Computed values

With r2SCAN+rVV10, we obtain for the reaction Hf(NMe2)4 → HfC8H24N4(H)* (in which the surface's O-H bond parts, with what it took from the surface in brackets; Hf(NMe2)4 = tetrakis(dimethylamido)hafnium) at a full inhibitor layer of dichlorodimethylsilane (bound by SiMe2Cl2 + H* → SiC2H6Cl* + HCl; 3.3 per nm²) on amorphous HfO2 with 6.7 OH per nm² (1.19 nm² cell) (remark: one patch of a glass that a learned potential made) a Bader charge of the reacting O atom at the transition state of -1.32 e, a Bader charge of the reacting H atom at the transition state of 0.58 e and a Bader charge of the reacting N atom at the transition state of -1.20 e. With r2SCAN+rVV10, we obtain for the reaction Mo(MeCp)(CO)2(NO) → Mo(MeCp)(CO)(NO)* + CO (Mo(MeCp)(CO)2(NO) = dicarbonyl(methylcyclopentadienyl)(nitrosyl)molybdenum) at a full inhibitor layer of acetic acid (bound by AcOH + OH* → C2H3O2* + H2O; 3.4 per nm²) on amorphous SiO₂ surface bearing 4.1 OH groups per nm² (slab cell with a surface area of 1.45 nm²) (remark: an unconfirmed saddle; one patch of a glass that a learned potential made; the slab has a lower form) a Bader charge of the reacting O atom at the transition state of -1.68 e, a Bader charge of the reacting Mo atom at the transition state of 1.49 e and a Bader charge of the reacting C atom at the transition state of 1.13 e.